Calculated properties

Q: What does optB88-vdW//rev-vdW-DF2 give for the reaction 3 RhCp(CO)2(g) + 4 SiH3N(CH3)2(g) → Rh3Si4(s) + 3 CpH(g) + 4 CH3NCH2(g) + 6 CO(g) + 13/2 H2(g) (remark: this method missed its lab check, putting depositions too far uphill)?
A: The electronic energy of reaction is 4.66 eV, the Gibbs free energy change at 200 °C for gaseous reactants and products each at 1 bar is -4.07 eV, the Gibbs free energy change at 300 °C for gaseous reactants and products each at 1 bar is -5.66 eV and the Gibbs free energy change at 400 °C for gaseous reactants and products each at 1 bar is -7.25 eV.

Task: estimate the LAK on r²SCAN geometries result for an O atom (bonded to 1 Ga and 2 Zn; to 2 Ga and 1 Zn without the defect; 3.68 Å from the defect) at interstitial H (charge +1; as a hydroxyl; nearest metals Ga at 2.4 Å, Zn at 2.4 Å, Zn at 2.6 Å, Ga at 3.2 Å and Zn at 3.4 Å) in amorphous In-Ga-Zn oxide (In:Ga:Zn = 1:3:6) (remark: such values missed their lab check; a learned potential made the glass).
Answer: electric quadrupole coupling constant C_Q of the O-17 nucleus -2.76 MHz

Q: What does harmonic transition-state theory on r²SCAN+rVV10//rev-vdW-DF2 give for Si2H6* dissociation to SiH3SiH2* + H* on F/Mo(110) with 7.1 F atoms/nm² (in-plane cell area 1.12 nm²) (remark: the same calculation in rev-vdW-DF2 missed its lab check on clean surfaces' barriers; the layer rearranges into a higher form than its reference, and a lower one may exist; an adsorbate has partly split; an adsorbed state may be short-lived; it may split as it lands; the barrier may be far too high, as the path may not begin at the reactant's lowest pose)?
A: The log10 k_fwd (s⁻¹) at 200 °C is 11.4, the log10 k_fwd (s⁻¹) at 300 °C is 11.9 and the log10 k_fwd (s⁻¹) at 400 °C is 12.2.

Task: estimate the r²SCAN-D4/SMD//B3LYP-D4 result for the aqueous cleavage of the Si-O bond of Si(CH3)-O at a corner of the cage Si4O6, whose other corners bear H (a cluster model of a low-k organosilicate) by F⁻ (3 further explicit waters, etchant at 1 mol/L, associative path) (remark: this method missed its lab check).
Answer: Gibbs free energy barrier at 25 °C (largest rise from the reactants or any preceding minimum) 40.9 kJ mol⁻¹ and lg(k/s⁻¹) per bond from Eyring theory at 25 °C and c(etchant) = 1 mol/L 5.6

Task: estimate the DFT-r2SCAN result for an O atom (bonded to 3 Hf at 2.10 to 2.21 Å and 1 Ti at 2.23 Å; 2.1 Å into the monoclinic HfO2(010) from the electrode's outer plane) in a stack of monoclinic HfO2(010) between TiN(001) electrodes (remark: one small model of the interface; the stack has a lower, rebuilt form).
Answer: net atomic charge of O from Bader analysis of the ground state -1.39 e and electron gain Δn at the core-hole site (bands within ~1 eV of EF) -0.01

Task: estimate the harmonic transition-state theory on r²SCAN+rVV10//rev-vdW-DF2 result for the reaction Ni(NO)* → Ni* + NO* on Ni-terminated δ-Ni2Si(100) (axes b < a < c) (remark: the same calculation in rev-vdW-DF2 missed its lab check on barriers; an earlier saddle may be higher).
Answer: log10 k_fwd (s⁻¹) at 200 °C 7.7, log10 k_fwd (s⁻¹) at 300 °C 8.4, log10 k_fwd (s⁻¹) at 400 °C 8.9 and log10 of the reverse rate constant in s⁻¹ at 300 °C, per site at unit coverages 9.6

Task: estimate the PBEsol on HSE06 geometries result for magnesium replacing aluminum in α-Al2O3 [R-3c] (charge +1, spin 1, about C1 symmetry, nucleus: O with 4 Al at 1.88 to 2.04 Å, 6.87 Å from the atom with the most spin).
Answer: Fermi contact hyperfine coupling a_iso of ¹⁷O -6.49 MHz, b(¹⁷O) in A∥ = a + 2b -14.8 MHz, CQ(¹⁷O) -1.25 MHz and spin density integrated over the atom's Voronoi cell 0.185 electrons

Task: estimate the rev-vdW-DF2 result for a single manganese adatom on a bare TiN(100) surface (remark: the same calculation in r2SCAN+rVV10 missed its lab check on barriers).
Answer: activation energy for adatom hopping along the easiest direction 0.264 eV

Task: estimate the PBE0-D3(BJ)//ωB97X-D3(BJ) result for gaseous RuF2(OH) (name: difluoro(hydroxo)ruthenium) (remark: not checked against measurements; a ground state's spin is unsure; not a one-electron transition, so may not be a spectrum's first strong band).
Answer: anion vertical electron detachment energy (VEDE) 3.03 eV

Task: estimate the r²SCAN on r²SCAN+rVV10 geometries result for a surface W atom (bonded to 10 W, and to N and F of the adsorbate; 0.1 Å above the adsorbate-free surface's top heavy atom; one of 2 alike) beside reacted NF3 (split into N (on W) and 3 × F (on W)) on adsorbate-free W(110) (0.88 nm⁻² coverage) (remark: other products may be lower).
Answer: Bader atomic charge q(W) in the electronic ground state 0.55 e, Bader atomic charge q(W) in the core-hole final state, hole charge counted 0.02 e and range of initial-state W 4f7/2 core-level shifts among like atoms (max − min) 0.08 eV

Q: What does r²SCAN+rVV10 give for the reaction N-H* + Hf(MeCp)2Me(OMe) → N-Hf(MeCp)2(OMe)* + CH4 (Hf(MeCp)2Me(OMe) = methoxo(methyl)bis(methylcyclopentadienyl)hafnium) at a full inhibitor layer of butanal (bound by butanal → C4H8O*; 0.9 per nm²) on amorphous Si3N4 with surface densities of 4.3 NH2 and 4.3 NH per nm² (A = 1.16 nm² per cell) (remark: one patch of a glass that a learned potential made; the slab has a lower form)?
A: The partial charge of the reacting N atom at the transition state from Bader analysis is -1.74 e, the partial charge of the reacting H atom at the transition state from Bader analysis is 0.36 e, the partial charge of the reacting Hf atom at the transition state from Bader analysis is 2.33 e and the partial charge of the reacting C atom at the transition state from Bader analysis is -0.42 e.

Task: estimate the HSE06-D3(BJ)//r²SCAN+rVV10 result for the reaction Ru(tmm)(CO)3 → Ru(tmm)(CO)2* + CO (Ru(tmm)(CO)3 = tricarbonyl(trimethylenemethane)ruthenium) at a full inhibitor layer of pivalic acid (bound by tBuCOOH + OH* → C5H9O2* + H2O; 2.8 per nm²) on amorphous SiO2 with 4.1 OH/nm² (A = 1.45 nm² per cell) (remark: not checked against measurements; one patch of a glass that a learned potential made; the slab has a lower form).
Answer: ΔETS (vs. separated reactants) 2.08 eV, activation barrier relative to the adsorbed state 2.72 eV, transition-state energy difference between the inhibited and uninhibited surfaces (inhibited − uninhibited, each at its best site) 1.14 eV, ΔE_rxn (separated reactants → adsorbed products) 1.80 eV and ΔE, separated reactants → separated products 1.71 eV